According to DFT-r2SCAN, Ba4Zn3CdSn4 (Imm2) (remark: doubtful: the cell and its end members may not have kept one structure) has a BaZnSn–BaCdSn mixing energy (P63/mmc endmembers as reference) of 5.808 meV atom⁻¹. According to DFT-PBEsol, Sn2CdZnBa2 (C2/m, #12) (remark: doubtful: the cell and its end members may not have kept one structure) has a BaZnSn–BaCdSn mixing energy (P63/mmc endmembers as reference) of 4.771 meV atom⁻¹.